DFT results

Compound, Case, Method, Remark, Nuclear quadrupole coupling constant C_Q of ⁶⁷Zn [MHz]
amorphous InGaZnO4 (cooled at 3 K/ps), "Zn atom (bonded to 4 O; 2.99 Å from the defect) at an O vacancy (charge +2; the missing O was bonded to 1 In, 1 Ga and 2 Zn; nearest metals Zn at 2.1 Å, Zn at 2.3 Å, In at 2.5 Å, Zn at 3.0 Å and Ga at 3.1 Å)", LAK on r2SCAN geometries, such values missed their lab check; a learned potential made the glass; includes a lasting rearrangement of the glass, -19.2